First-principles data

With LDA on r2SCAN+rVV10 geometries, we obtain for a free-standing (100) film of 6 cation layers cut from monoclinic (P21/c) Hf0.5Zr0.5O2 (Hf and Zr in alternate planes, with 1 × (O replaced by 2 F) on each face per 27 Å² cell) (remark: not checked against measurements) a magnitude of the difference between its faces' vacuum levels of 0.01 eV. Calculations on F on O's site next to La on Hf's site in monoclinic HfO2 in P21/c (charge -1, spin 1/2, on the O site with 3 Hf at a mean 2.08 Å, about C1 symmetry, nucleus: Hf with 7 O at 2.05 to 2.23 Å, 3.36 Å from the atom with the most spin) with hybrid DFT (HSE06) (remark: hardly checked against measurements for such a metal; this charge is never the stable one; the orbital term is left out, and may be large; the isotropic part lacks core polarization) yield an isotropic ¹⁷⁷Hf hyperfine coupling a of 18.0 MHz and an axial ¹⁷⁷Hf hyperfine coupling b (A∥ = a + 2b) of -0.90 MHz. With r2SCAN+rVV10//rev-vdW-DF2, we obtain for the reaction CH3CH2CH2* → CH3CHCH2* + H* on Si-terminated Mo5Si3(110) (remark: not checked against measurements) a reaction energy (each species adsorbed separately) of -0.44 eV. Calculations on Si–Si bond scission in SiH(SiH3)(OH)-SiH3 (Si cluster model) by aqueous F⁻ in the presence of NH4⁺ (associative mechanism, 3 additional explicit waters, preformed etchant complex at 1 mol/L) with r2SCAN-D4/SMD//B3LYP-D4 (remark: this method missed its lab check) yield a Gibbs energy barrier at 25 °C (largest rise from the reactants or any minimum reached first) of 63.9 kJ/mol and a log10 of the Eyring rate per bond in s⁻¹ (25 °C, 1 mol/L of preassociated etchant) of 1.6. With hybrid DFT (HSE06), we obtain for a carbon-on-sulfur substitution (CS) in molybdenite (molybdenum(IV) sulfide) in P63/mmc (2H polytype, at the measured lattice, charge -1, C3v symmetry, local vibrational mode: the highest of 2, 2-fold degenerate) a harmonic wavenumber of 596 cm-1. With LAK on r2SCAN geometries, we obtain for a Ga atom (bonded to 5 O at 1.87 to 1.98 Å) in a-Ga-Zn-O (cation ratio Ga:Zn = 2:1) (melt-quench model no. 7, without defects) (remark: such values missed their lab check; a learned potential made the glass) a quadrupole coupling C_Q of ⁷¹Ga of -6.9 MHz. Calculations on polar orthorhombic (Pca21) HfO2 with Sc on 6.25% of the cation sites and compensating vacancies on 1.56% of the O sites ((111) film at -1% biaxial strain, one quasi-random Hf30Sc2O63 cell, uniform polarization reversal through the tetragonal structure) with DFT (r2SCAN) (remark: not checked against measurements) yield a switching barrier of 64.9 meV per formula unit, an energy of the reversed state relative to the start, with the dopants left in place of 4.6 meV per formula unit and a spontaneous polarization (half the charge switched along c) of 50.5 μC/cm². With HSE06 ΔSCF on r2SCAN geometries, we obtain for a Ga atom (with a share of the trapped electrons; neighbours O at 1.85, 1.91 and 1.92 Å; nearest metal Ga at 2.37 Å; 1.66 Å from the defect) at an O vacancy holding one H (charge -1; as H on metal; the missing O was bonded to 3 Ga; nearest metals Ga at 1.7 Å, Ga at 1.7 Å, Ga at 1.7 Å, Ga at 3.5 Å and Ga at 3.7 Å) in a-InGaZnO (In:Ga:Zn = 1:4:1) (remark: not checked against measurements; a learned potential made the glass; metals trap two of the electrons, and in HSE06 such forms are almost never as stable as charge +1; without the cell's charged background, about 0.2 eV higher per unit of positive charge) a core-level Ga 2p binding-energy shift (relative to its element's mean in the defect-free film) of -0.66 eV. Calculations on vacancy-assisted copper migration in nickel disilicide in Fm-3m (substituting for Si, as a complex with a vacant Si site) with PBEsol on r2SCAN geometries (remark: not checked against measurements) yield a solute-vacancy binding energy (positive if they attract) of -0.24 eV. With r2SCAN+rVV10, we obtain for the Mo(110)/w-Al0.67Sc0.33N(0001)/Mo(110) capacitor in short circuit (8 cation planes thick, ordered alloy with zigzag chains of the rarer cation, bcc Mo strained to fit the film, single domain, with Mg in place of all the outermost cations at its top interface, polarized away from the top interface, planes counted from the interface that the polarization points away from) (remark: not checked against measurements) an out-of-plane polar cation-anion offset in cation plane 1 of 0.93 Å, an out-of-plane polar cation-anion offset in cation plane 2 of 0.50 Å, an out-of-plane polar cation-anion offset in cation plane 3 of 0.49 Å, an out-of-plane polar cation-anion offset in cation plane 4 of 0.49 Å, an out-of-plane polar cation-anion offset in cation plane 5 of 0.49 Å and an out-of-plane polar cation-anion offset in cation plane 6 of 0.49 Å. With DFT (r2SCAN), we obtain for P-4m2 Si3Ge with 0.521% of the Si atoms replaced by P (1.9×10²⁰ cm⁻³) (ordered alloy, periodic array of neutral dopants, site next to 4 Si, undoped r2SCAN lattice, site symmetry -42m, no SOC) (remark: not checked against measurements; another form is close in energy, and other methods may prefer it; the sampled k-points may miss some valleys) a Fermi level above the conduction band edge of 0.224 eV. With LC-ωPBE-D3(BJ)/SMD//B3LYP-D4, we obtain for Sc-O bond breaking by H2O2(aq), without O-O scission, in Sc2O3 modeled as a Sc(OH)F(H2O)-OSc(OH)2(H2O) cluster (explicit solvation by 3 extra H2O, etchant conc. 1 M, alternate mechanism to the lowest found, via initial addition of the new ligand to the metal) (remark: this method missed its lab check; a structure keeps a stray imaginary mode; the metal has fewer neighbors than in many solids, so may react far more easily than its film; the metal may hold too few waters; ωB97M-V's barriers on metals are below measured ones; forms with a further bridge, which can be much lower, were left out) a Gibbs energy barrier at 25 °C (largest rise from the reactants or any minimum reached first) of 44.1 kJ/mol. Calculations on a Hf atom (bonded to 4 I, and to 2 O of the surface) of intact adsorbed HfI4 on bare monoclinic ZrO2(-111) (coverage 0.75 per nm²) with r2SCAN on r2SCAN+rVV10 geometries yield a Bader charge of Hf (ground state) of 2.26 e, a Bader charge of Hf (with the core hole, counting its charge) of 2.12 e and an adsorbate's gain of Bader electrons with the core hole (which overstates the charge transfer) of 0.38. Calculations on a silicon–vacancy defect pair (SiAl–VAl) in wurtzite aluminium nitride (net magnetization 1 μB (q = -1), 0 μB (q = -2), metastable geometry for q = -1) with hybrid DFT (HSE06) yield a transition level above valence band (-1/-2) of 2.40 eV and a transition level below conduction band (-1/-2) of 3.19 eV. Calculations on Mo on Ga's site in wurtzite GaN in P63mc (charge +2, spin 1/2, about Cs symmetry, nucleus: Ga with 4 N at 1.92 to 2.03 Å, 3.27 Å from the atom with the most spin) with DD-PBE0 on HSE06 geometries yield a quadrupole coupling eQVzz/h of ⁶⁹Ga of 31.6 MHz and a net spin on the atom (in its Voronoi cell) of 0.002 electrons. With r2SCAN ΔSCF on r2SCAN+rVV10 geometries, we obtain for a surface Pt atom (bonded to 9 Pt, and to Hf of the adsorbate; 0.1 Å above the adsorbate-free surface's top heavy atom; one of 2 alike) beside intact adsorbed Hf(NMe2)4 on bare Pt(111) slab (at a coverage of 0.94/nm²) (remark: its lab check passed, but had no case like this) a core-level Pt 4f7/2 binding energy (from the Fermi level, calibrated to one measured line) of 71.01 eV, a core-level Pt 4f7/2 binding-energy shift (relative to the substrate's own line) of -0.05 eV, an initial-state part of the Pt 4f7/2 shift (relative to the substrate's own line) of -0.36 eV and a final-state (screening) part of the Pt 4f7/2 shift (relative to the substrate's own line) of 0.31 eV.